HfSSe (space group Pm) / r2SCAN+rVV10 / average nearest-neighbor distance at the 6-coordinate Hf site 2.602 Å
Cd2Hf3O8 (space group C2/m) / DFT-r2SCAN / average nearest-neighbor distance at the 6-coordinate Hf site 2.084 Å
HfMgO7Si2 (space group C2) / DFT-r2SCAN / average nearest-neighbor distance at the 6-coordinate Hf site 2.076 Å
ZrHfS3Se (space group Cm) / r2SCAN+D3(BJ) / average nearest-neighbor distance at the 6-coordinate Hf site 2.569 Å
HfMnO4 (space group P2_1/c) / DFT-r2SCAN / average nearest-neighbor distance at the 6-coordinate Hf site 2.059 Å
Ag2HfS8Y2Zr (space group C2/m) / DFT-HSE06 / average nearest-neighbor distance at the 6-coordinate Hf site 2.554 Å
Hf3SSe7Zr (space group Cm) / r2SCAN+rVV10 / average nearest-neighbor distance at the 6-coordinate Hf site 2.653 Å
BaHfS4 (space group C2/c) / DFT-HSE06 / average nearest-neighbor distance at the 6-coordinate Hf site 2.548 Å
FeGe2HfSc (space group C2/m) / DFT-r2SCAN / average nearest-neighbor distance at the 6-coordinate Hf site 2.843 Å
Cd4HfSiO8 (space group P2/m) / DFT-HSE06 / average nearest-neighbor distance at the 6-coordinate Hf site 2.073 Å
HfSn3TeS7 (space group Pm) / r2SCAN+D3(BJ) / average nearest-neighbor distance at the 6-coordinate Hf site 2.553 Å
C2HfTa (space group C2/m) / DFT-r2SCAN / average nearest-neighbor distance at the 6-coordinate Hf site 2.293 Å
Hf2ReS3Se3 (space group Cm) / r2SCAN+D3(BJ) / average nearest-neighbor distance at the 6-coordinate Hf site 2.583 Å
HfPd2Se6 (space group C2/m) / r2SCAN+rVV10 / average nearest-neighbor distance at the 6-coordinate Hf site 2.662 Å